[r²SCAN] CaLa2Cu2Al7 in R-3m: volume per atom = 19.7 Å³/atom
[r²SCAN] Ba2SrCaRh in P4/mmm: volume per atom = 43.8 Å³/atom
[r²SCAN] PdCuAu2 in Fm-3m: volume per atom = 15.5 Å³/atom
[r²SCAN] Sc2RuZn4 in P4/nmm: volume per atom = 16.0 Å³/atom
[r2SCAN+rVV10] Cu2NiGeTe4 in I-42m: volume per atom = 25.4 Å³/atom
[r²SCAN] Na2TiO2S in C2/c: volume per atom = 17.1 Å³/atom
[r²SCAN] Sr20Ta8O39 in P1: volume per atom = 15.0 Å³/atom
[r²SCAN] SrGa in Cmcm: volume per atom = 31.3 Å³/atom
[r²SCAN] YZr2As3 in Immm: volume per atom = 21.6 Å³/atom
[r²SCAN] Y2Mg3Cu4 in C2/m: volume per atom = 19.1 Å³/atom
[r2SCAN+rVV10] Rb3AuSe2 in R-3c: volume per atom = 38.1 Å³/atom
[r2SCAN+rVV10] Pt(HF2)F4 in C2/m: volume per atom = 12.0 Å³/atom
[r²SCAN] GdIn3S6 in P21/m: volume per atom = 21.9 Å³/atom
[r²SCAN] Th8In in I4/mmm: volume per atom = 31.8 Å³/atom
[r2SCAN+U] Ba2CeCrO6 in I4/mmm: volume per atom = 14.4 Å³/atom
[r²SCAN] Sr2ErBiO6 in P2_1/c: volume per atom = 14.7 Å³/atom